Q: What does r2SCAN+D3 give for chalcopyrite CdSiP₂?
A: The sound velocity, longitudinal is 5.97 km s⁻¹, the transverse speed of sound is 3.26 km s⁻¹ and the T_D is 389 K.
In the lab, CdSiP2 (I-42d) shows a Debye temperature of 282 K (chalcopyrite).